rhombohedral ordered Mg0.2Cd0.2Zn0.6S (R3m, rhombohedral)
functional: LDA
calculated smallest direct gap: 1.614 eV